Calculated properties

Q: What does PET-MAD-S 1.6 (machine-learned potential) give for zinc-blende GaP in F-43m?
A: The ΔHf is -0.52 eV atom⁻¹.
Measurements on it find a formation enthalpy of -0.529 eV/atom (sphalerite, 298 K, dissociation pressure).

Task: estimate the HSE06 result for a sheet of ScBi3Sb4Se4Te8 (remark: doubtful: it includes the strain energy of another functional's geometry).
Answer: mixing energy relative to isostructural BiSbSeTe2 and ScSbSeTe2 sheets -11.04 meV atom⁻¹

Q: What does PET-OMAD-S (machine-learned potential) give for AsIn?
A: The longitudinal sound velocity vl (polycrystalline) is 4.004 km/s, the transverse acoustic velocity vT in polycrystalline form is 2.173 km/s and the θD from the mean sound velocity is 236.9 K.
As measured, AsIn (F-43m) has a longitudinal speed of sound of 4.35 km/s, a transverse speed of sound of 2.35 km/s and a Debye temperature of 247 K (zinc blende).

Q: What does RPBE give for a (0001)-oriented dhcp Cu surface (14.5 Å film) (remark: doubtful: it includes the strain energy of another functional's geometry)?
A: The surface energy σ is 1.09 J/m2.
In the lab, Cu (Fm-3m) shows a mean surface energy of 1.72 J/m² (solid at melting point).

Task: estimate the PBEsol result for I substituting for Se (site 1 of 3) in GeRb2Se3 in C2/m (16.7% I) (remark: doubtful).
Answer: theoretical widest gap in the density of states around EF 0.545 eV

Q: What does AM05 give for a (0001)-oriented C40 CrSi2 surface (8.4 Å film) (remark: doubtful)?
A: The electron work function is 4.14 eV.
Experiment gives CrSi2 (C40, P6222) a work function of 3.9 eV.

Task: estimate the MACE-MPA-0+D3(BJ) (machine-learned potential) result for a (100)-oriented AgBrCl3Li3 surface in I4mm (5.2 Å film).
Answer: surface energy σ 0.31 J/m2

Q: What does r2SCAN+rVV10 give for a neutral Si vacancy (6-fold site) in Pt2Si3 in P63/mmc (30-atom cell)?
A: The D(E) averaged from about 0.4 eV below to about 0.4 eV above EF is 0.286 states/eV per atom.

Task: estimate the PBEsol result for a (0001) slab of AgAu2 (about 14 Å thick ({111} on the underlying cubic axes), with Ni for the outermost Au).
Answer: electron work function 4.92 eV

Task: estimate the LDA result for a neutral S-site vacancy (next to 3 In) in GaIn2S4 in P3m1 (28-atom cell, from the pure elements) (remark: doubtful: it includes the strain energy of another functional's geometry).
Answer: E_f 0.54 eV

Q: What does PBEsol give for N substituting for O (site 3 of 4) in BaO6SrTi2 in P4mm (1 in 18)?
A: The substitution energy is 5.19 eV.

Q: What does PBEsol give for the (100) surface of CoNi2Si6 in I4/mmm (3.8 Å film)?
A: The D(E) averaged from about 0.2 eV below to about 0.2 eV above EF is 0.502 states/eV per atom.